| Formula | Space group | System | Functional | Mean density of states in a window of roughly ±0.2 eV centred on EF [states/eV per atom] |
|---|---|---|---|---|
| Ti2Ta4Nb | P-1 | (010) surface, 12.2 Å film | PBEsol | 1.475 |
| CoTe | P4/nmm | sheet, 4 layers | r2SCAN+rVV10 | 0.890 |
| ZnZr6Sb2 | P-62m | (10-10) slab, d_slab = 6.6 Å | PBEsol | 1.563 |
| Ti5ZnSb2 | I4/mcm | (101) surface, 9.2 Å film | r2SCAN | 1.036 |